Calculated properties

formula; symmetry; system; method; remark; result
S₁₀Sn₄Zr; P-3m1; -0.8% biaxial strain in the (0001) plane; PET-OMat-S+D3(BJ) (machine-learned potential); -; "E_strain 1.498 meV atom⁻¹; average in-plane stress (tensile positive) -1.373 GPa"
Cs2HgCl4; P21; -1.6% biaxial strain in the (010) plane; PBEsol; -; "E_strain 1.364 meV atom⁻¹; average in-plane stress (tensile positive) -0.311 GPa"
ordered WS₁.₅Se₀.₅; P-3m1; -1.2% biaxial strain in the (0001) plane; PBE+D3(BJ); -; "E_strain 4.715 meV atom⁻¹; average in-plane stress (tensile positive) -3.572 GPa"
GaAl2; P-3m1; +1.5% shear strain between [1-100] and [0001]; MACE-MPA-0 (machine-learned potential); -; "E_strain -0.489 meV atom⁻¹; shear stress τ -0.301 GPa"
O₆SnSr₂Zr; I4/m; -0.8% biaxial strain in the (100) plane; PBEsol; -; "E_strain 1.874 meV atom⁻¹; average in-plane stress (tensile positive) -2.578 GPa"
ordered Ge₀.₅Si₁.₅C₃; Cm; +1% biaxial strain in the (001) plane; MACE-MPA-0 (machine-learned potential); doubtful: this method may have relaxed the cell to another structure than the given one; "E_strain 1.231 meV atom⁻¹; average in-plane stress (tensile positive) 1.873 GPa"
PtNi3Si4; R3; -3% biaxial strain in the (0001) plane; PET-OMAD-S (machine-learned potential); -; "E_strain 10.69 meV atom⁻¹; average in-plane stress (tensile positive) -4.563 GPa"
SbNbO4; Pna21; +1% biaxial strain in the (001) plane; MACE-MPA-0 (machine-learned potential); doubtful; "E_strain 1.205 meV atom⁻¹; average in-plane stress (tensile positive) 1.425 GPa"